Computed values

crystal & functional & remark & result \\
\hline
Au(001) on HfSiO4(101) (zircon structure) & r2SCAN+rVV10 & this method failed a lab check: a work of adhesion's change between two substrates & interfacial work of separation 0.95 J/m²; work of adhesion (capped at twice the metal surface energy) 0.95 J/m²; wetting angle θ 109 ° \\
TiP2S6(110) (Fdd2) on a SrTe(100) (Fm-3m) substrate & r2SCAN+rVV10 & - & interfacial work of separation 0.25 J/m²; shortest interatomic distance across the interface 3.23 angstrom; dipole potential step across the interface 0.76 eV \\
LaCuO3(10-14) (R-3c) on a Sb2Te3(0001) (R-3m) substrate & r2SCAN+rVV10 & this method failed a lab check: work of separation & interfacial work of separation 0.64 J/m² \\
AgInS2(110) (I-42d) on an AgAlSe2(110) (I-42d) substrate, coincidence cell 3 & r2SCAN+rVV10 & - & interfacial work of separation 0.60 J/m²; shortest interatomic distance across the interface 2.30 angstrom; potential energy step across the interfacial dipole layer -0.18 eV \\